Calculated properties

the reaction MoH2Cp2* + H* → MoH2(Cp)* + CpH* on Mo(321) precovered with 10.8 H per nm², 1.67 nm² cell
functional: rev-vdW-DF2
remark: this method missed its lab check on clean surfaces' barriers; an adsorbate's ring lies on the surface, and has nearly left its metal; a lower path, on which other bonds change too, may exist; only an estimate, as no saddle converged
transition-state energy relative to the separately adsorbed reactants: 2.06 eV

elementary step CH2N(CH2)CH2* + * → CH2N(CH)CH2* + H* on Pt(111)
functional: optB88-vdW//rev-vdW-DF2
remark: not checked against measurements
ΔEr (each adsorbed species calculated separately): 1.02 eV

distorted, bare (100) slab of cubic TaN, Cl atom (bonded to Mo, and to Ta of the surface; Cl-Mo 2.42 Å, Cl-surface Ta 2.40 Å) of intact adsorbed MoOCl4, coverage 0.65 per nm²
functional: RPBE ΔSCF on r2SCAN+rVV10 geometries
remark: not checked against measurements; the thin slab distorts; the surface is metastable, as it has a lower form; partly dissociated, with a bond stretched by over 18%; the slab is probably too thin, so it may be 0.4 eV off; at best metastable, as a reacted form is lower
Cl 2p3/2 BE shift (after adding the work function of the surface without adsorbates, reference: Cl attached to Mo in MoOCl4 vapor): -3.14 eV

O vacancy with added H near the Al2O3/In0.5Ga0.5As(110) interface, 0.3 Å into the amorphous Al2O3 from interface 1, the upper (110) face of In0.5Ga0.5As against Al2O3
functional: DFT-r2SCAN
remark: one site in one model; the passivant doesn't stay bonded at the defect; its depth differs with its charge; this method missed its lab check
relaxed O-H bond length, charge +1: 0.973 angstrom
ωe of the O-H stretch, charge state +1: 3559 cm⁻¹
anharmonic O–H stretching frequency, charge state +1: 3320 cm⁻¹
harmonic O–D stretching frequency, charge state +1: 2591 cm⁻¹
anharmonic O-D stretch wavenumber at charge state +1: 2465 cm⁻¹

amorphous In-Ga-Zn oxide (In:Ga:Zn = 4:1:1), In atom (bonded to 5 O; to 6 O without the defect; 2.54 Å from the defect) at an O vacancy (charge +2; the missing O was bonded to 3 In; nearest metals In at 2.3 Å, In at 2.5 Å, In at 2.8 Å, In at 3.0 Å and In at 3.1 Å)
functional: HSE06 on r2SCAN geometries
remark: such values missed their lab check, which had only other elements; a learned potential made the glass
¹¹⁵In NMR quadrupolar coupling parameter C_Q: 135 MHz

gallium zinc oxide (amorphous, 2 Ga per 1 Zn), Ga atom (bonded to 4 O; 3.83 Å from the defect) at an O vacancy holding two H (charge +2; as one H on metal and a hydroxyl; the missing O was bonded to 2 Ga and 1 Zn; nearest metals Ga at 1.8 Å, Ga at 1.9 Å, Zn at 3.2 Å, Ga at 3.4 Å and Ga at 3.5 Å)
functional: DFT-r2SCAN
remark: such values missed their lab check; a learned potential made the glass
NQCC C_Q for Ga-71: 19.7 MHz
EFG tensor asymmetry: 0.14

o-HfO2 [Pca2_1], Ti-Si pair (Ti_Hf–Si_Hf), charge -3, spin 3/2, about C1 symmetry, nucleus: O with 1 Si at 1.67 Å, 1 Hf at 2.11 Å and 1 Ti at 2.20 Å, 2.2 Å from the atom with the most spin
functional: PBEsol on HSE06 geometries
remark: a state with opposed spins is lower; the ground state is unsure; the electron may be partly the host's own; the sign means little, as η is near 1
¹⁷O quadrupole coupling constant: -2.61 MHz

Langmuir–Hinshelwood step WF6* + AlH2* → WF5* + AlH2F* on W(110)
functional: r2SCAN+rVV10//rev-vdW-DF2
remark: this method puts whole depositions too far uphill; an adsorbed state has a lower form, perhaps behind a barrier
ΔEr (each adsorbed species calculated separately): -3.18 eV

antipolar orthorhombic (Pbca) HfO2 with Sc on 6.25% of the cation sites and compensating vacancies on 1.56% of the O sites, clamped to the polar phase's (111) plane at 0% biaxial strain, in its own lowest orientation, one quasi-random Hf30Sc2O63 cell
functional: r2SCAN+rVV10
remark: not checked against measurements
film energy relative to the polar orthorhombic phase (Pca2_1) film: -14.6 meV per formula unit

otherwise hydrogen-terminated Si(110) surface, those unreacted Si-H bonds that were held in place (9 per cell) around the step Cl* + H* → HCl(g) (at two top atoms that face each other across a trough (Ge-Cl and Ge-H)), 1.3 nm² cell
functional: finite-field PBEsol
remark: not checked against measurements; each bond is taken as a local mode
pre-reaction IR intensity summed over their stretching modes, with the field perpendicular to the surface: 54 km/mol

one F atom replacing one O atom in a-InGaZnO4 at a reduced density of 5.24 g/cm³, at an O site originally bonded to Zn at 1.99 Å, Zn at 2.00 Å, In at 2.05 Å, In at 2.16 Å, Fermi level at the conduction band minimum, against ½F2 and ½O2
functional: DFT-r2SCAN
remark: a learned potential made the glass; not checked against measurements; one site in one model; includes a lasting rearrangement of the glass
E_form, charge state +1: -1.47 eV

gas-phase ligand exchange Cu(P(CH3)3)(acac) + SiH3N(CH3)2 → Cu(N(CH3)2)(P(CH3)3) + SiH3OC(CH3)(CHC(CH3)(O)), acac: acetylacetonate
functional: r2SCAN-D4//ωB97X-D3(BJ)
remark: not checked against measurements
enthalpy of reaction at 298 K: 121.8 kJ/mol

gallium zinc oxide (amorphous, 1 Ga per 2 Zn), O atom (bonded to 4 Zn; 3.95 Å from the defect) at interstitial H (charge +1; as a hydroxyl; nearest metals Zn at 2.4 Å, Zn at 2.4 Å, Zn at 2.4 Å, Ga at 2.6 Å and Zn at 2.8 Å)
functional: DFT-r2SCAN
remark: such values missed their lab check; a learned potential made the glass; includes a lasting rearrangement of the glass
¹⁷O quadrupolar coupling constant C_Q: 1.84 MHz
EFG tensor asymmetry: 0.21

gaseous BrO2, name: bromine dioxide
functional: binary-encounter-Bethe (BEB) theory on G0W0 levels//ωB97X-D3(BJ)
remark: not checked against measurements
σ_ion (total, electron impact, 12 eV): 0.0768 Å²
σ_ion (total, electron impact, 15 eV): 0.623 Å²
σ_ion (total, electron impact, 20 eV): 1.91 Å²
σ_ion (total, electron impact, 30 eV): 3.98 Å²
σ_ion (total, electron impact, 50 eV): 5.97 Å²
σ_ion (total, electron impact, 70 eV): 6.60 Å²

Si2N2O, recoiling N atom, sinoite structure, axes c < b < a, bonded to 3 Si, 200-atom cell at 0 K, kicked along [0.71 -0.33 1], 32° from pointing at a bonded neighbour, on a line that passes 0.9 Å from the Si atom 1.4 Å ahead, one trajectory after a recoil of 29.7 eV
functional: PBEsol on r2SCAN geometries
remark: not checked against measurements
stored energy of the relaxed damage: 9.13 eV

pristine Rh(111), band of the symmetric N-C stretch of CH3 bonded to N (one mode per cell) at the reacting site after the step SiMe3(NMe2) → SiMe3* + NMe2*, 1.0 nm² cell
functional: rev-vdW-DF2
remark: not checked against measurements; the product may have lower forms
absolute IR intensity A per cell (E-field perpendicular to the surface): 3.4 km/mol

solid C3H6NSb (SMILES [CH3][Sb]([CH3])[C]#N), molecular crystal, space group C2/c, 4 formula units per primitive cell
functional: rev-vdW-DF2
remark: this method missed its lab check on differences between like compounds; probably too high, as the crystal has no thermal expansion or disorder
entropy of sublimation at 298 K and 1 bar: 186 J/(mol K)

hexagonal GaN, Sn-Fe pair (Sn_Ga–Fe_Ga), charge +1, spin 5/2, about Cs symmetry, nucleus: Fe with 4 N at 1.95 to 1.99 Å, part of the defect and with the most spin
functional: r2SCAN on HSE06 geometries
spin-up minus spin-down electron count in the atom's Voronoi cell: 3.989 electrons

ferroelectric orthorhombic (Pca2_1) Hf0.5Zr0.5O2(111) sandwiched between short-circuited Ir(111) electrodes, 10 cation planes thick, ordered alloy, fcc Ir strained to fit the film, abrupt single-domain model, polarization counted from cubic fluorite, planes counted from the interface that the polarization points away from
functional: r2SCAN+rVV10
remark: not checked against measurements
out-of-plane polar off-centering of cations relative to anions in cation plane 1: 0.13 angstrom
out-of-plane polar off-centering of cations relative to anions in cation plane 2: 0.18 angstrom
out-of-plane polar off-centering of cations relative to anions in cation plane 3: 0.17 angstrom
out-of-plane polar off-centering of cations relative to anions in cation plane 4: 0.17 angstrom
out-of-plane polar off-centering of cations relative to anions in cation plane 5: 0.17 angstrom
out-of-plane polar off-centering of cations relative to anions in cation plane 6: 0.17 angstrom

added oxygen atom in amorphous Ti42C17N41, mean over cells, without zero-point energy
functional: PBEsol on rescaled r2SCAN geometries
remark: not checked against measurements; a most stable site has a host atom moved to another place, and a lower one may have been missed; an unconverged hop may be higher; a cell of the glass isn't fully settled; the settled glass's own saddles weren't calculated, which makes the barrier unsure; for H in metallic glasses such barriers are mostly above the measured ones; a learned potential made the glass
activation energy for diffusion: 3.29 eV

Zr2Al2O7 in the amorphous state, reaction Zr-O + NH3 → Zr-NH2 + H-O of one molecule with one Zr-O bond, at one 2.17 Å bond picked as typical, with the attacked Zr bonded to 7 O, and the leaving O to 1 Al and 2 Zr at angles of 97° and 107° to the bond
functional: r2SCAN on r2SCAN+rVV10 geometries
remark: barely checked against measurements; a learned potential made the glass; other bonds change too; probably about 0.2 eV too low, to judge by coupled cluster on molecules; the search is unsure in glasses with a metal; the attacked bond doesn't fully break
transition state energy ETS (referenced to the free gas and pristine glass): 3.84 eV

polar orthorhombic (Pca21) Hf0.75Zr0.25O2 with Ba on 6.25% of the cation sites and compensating vacancies on 3.12% of the O sites, stress-free, one quasi-random Hf23Zr7Ba2O62 cell
functional: DFT-r2SCAN
remark: not checked against measurements
lattice constant a: 5.304 angstrom
lattice constant b: 5.039 angstrom
lattice parameter c: 5.129 angstrom

amorphous indium gallium zinc oxide with an atomic ratio of In:Ga:Zn = 1:2:1, In atom (neighbours O at 2.11, 2.12, 2.14 and 2.18 Å; H at 1.98 Å; nearest metal Ga at 3.18 Å; 1.98 Å from the defect) at an O vacancy holding one H (charge 0; as H on metal; the missing O was bonded to 1 In, 1 Ga and 1 Zn; nearest metals Zn at 1.7 Å, Ga at 2.0 Å, In at 2.6 Å, Ga at 3.1 Å and Ga at 3.3 Å)
functional: HSE06 on r2SCAN geometries
remark: a learned potential made the glass; it may ionize in a larger cell; this form is never the stable one in HSE06
integrated s spin density within the atom's PAW sphere: 0.038 electrons
p-electron spin moment of the atom within its PAW sphere: 0.018 electrons
d spin density integrated over the atom's PAW sphere: 0.006 electrons

NH2 adsorbed on low-cristobalite SiO2(101) with a surface Si–H density of 4.9 nm⁻², coverage 0.61 per nm², intact
functional: ωB97M-V//r2SCAN+rVV10
remark: not checked against measurements; at best metastable, as a reacted form is lower in r2SCAN+rVV10
electronic adsorption energy ΔE_ads, exothermic negative: -0.13 eV